DFT results

Within ωB97X-D3(BJ), gaseous InCl2I (name: dichloroiodoindium) is found to have a zero point energy (ZPE) of 0.079 eV.

Within rev-vdW-DF2 on r²SCAN+rVV10 geometries, one Sn atom on free-standing graphene with a divacancy whose 4 rim atoms are alternately substituted by N and O (remark: not checked against measurements) is found to have a through-sheet diffusion barrier from where the atom lands of 2.24 eV.

A free-standing [100] NW (diameter 2.16 nm) of Al3Sc (space group Pm-3m, no. 221) (wire stoichiometry Al66Sc22, 88 atoms in the 1D unit cell) was studied in r²SCAN, where its fractional coordination loss 1 − ⟨Z⟩/Z_bulk of the ideal cut (neighbors within 3.47 Å) equals 13 % and its undercoordinated atom fraction (as cut, before relaxation) equals 41 %.

dissociative electron ionisation of an isolated W(CO)3(N2) molecule into W(CO)2(N2)⁺, neutral CO and 2 outgoing electrons was studied in ωB97M-V//ωB97X-D3(BJ) (remark: not checked against measurements; far from the other functionals), where its thermodynamic threshold (T = 0 K) equals 9.56 eV.

Ge2H6 adsorbed on unpassivated, adsorbate-free p(2x2) Si0.5Ge0.5(100) with buckled surface dimers (lateral cell area: 1.22 nm²) was studied in transition-state theory on rev-vdW-DF2//r²SCAN+rVV10 (remark: not checked against measurements; one random arrangement of the alloy), where its activation energy of non-dissociative desorption at 250 °C (Arrhenius) equals 0.50 eV, its 150 °C rate constant for desorption as the intact molecule, as log10(k/s⁻¹) equals 10.1, its 250 °C rate constant for desorption as the intact molecule, as log10(k/s⁻¹) equals 11.3, its 350 °C rate constant for desorption as the intact molecule, as log10(k/s⁻¹) equals 12.0 and its 450 °C rate constant for desorption as the intact molecule, as log10(k/s⁻¹) equals 12.5.

Within transition-state theory on rev-vdW-DF2//r²SCAN+rVV10, the reaction [CH3O3S]* + Ru(EtCp)2 → EtCp* + [CH3O3S]Ru(EtCp) (Ru(EtCp)2 = bis(ethylcyclopentadienyl)ruthenium) at a full inhibitor layer of methanesulfonic acid (bound by MeSO3H + OH* → CH3SO3* + H2O; 0.7 per nm²) on methylated a-SiO2 (SiOCH model) with 2.8 Si-CH3 and 1.4 OH per nm² (1.45 nm² surface unit cell, gas-phase pressure of 10 Pa) (remark: not checked against measurements; a higher saddle may lie on the way; from a constrained structure, not a true saddle; one patch of a glass that a learned potential made; the slab may have a lower form; with estimated vibrations) is found to have a log10(net TOF / s⁻¹) at 150 °C, without competing reactions of -41.3, a log10(net TOF / s⁻¹) at 250 °C, without competing reactions of -33.7 and a log10(net TOF / s⁻¹) at 350 °C, without competing reactions of -28.4.

A Cl atom (in Cl3Hf; bonded to Hf; one of 2 alike) of the adsorbed product of the step O-H* + HfCl4 → O-HfCl3* + HCl on hydroxylated β-Ga2O3(010) surface with 5.8 terminal and 5.8 bridging OH groups per nm² (θ = 0.73 nm⁻²) was studied in PBEsol ΔSCF on r²SCAN+rVV10 geometries (remark: its lab check passed, but had no case like this; the product may have lower forms), where its Cl 2p3/2 binding energy (referenced to the vacuum level of the adsorbate-free surface, calibrated to one measured line) equals 203.75 eV.

Within rev-vdW-DF2, the RuOF adsorbate on Ru(0001) is found to have a shortest bond from adsorbate Ru to surface Ru of 2.39 Å, a minimum adsorbate–surface O–Ru distance of 1.96 Å, a Ru–F bond distance in the adsorbate of 1.87 Å and a Ru–O bond distance in the adsorbate of 1.83 Å.